Calculated properties

Calculations on AlSb (on the r2SCAN+rVV10 structure) with evGW0 yield a calculated E_g^dir of 2.59 eV. In the lab, AlSb (F-43m) shows a smallest direct gap of 2.3 eV (300 K).
Calculations on Hg2Pt (P4/mmm, No. 123) with vdW-DF-cx yield a lattice parameter a of 4.733 Å and a unit cell dimension c of 2.944 Å. In experiments on it, a = 4.68, c = 2.91 Å.